First-principles data

formula  symmetry  theory  absorption of a small sphere in water (400 to 700 nm) [μm²/μm³]  absorption of a small sphere in water (700 to 1350 nm) [μm²/μm³]
Au2HfIn  No. 123  r²SCAN  15  5.0
LiCaGe2  Pnma  r²SCAN  11  7.5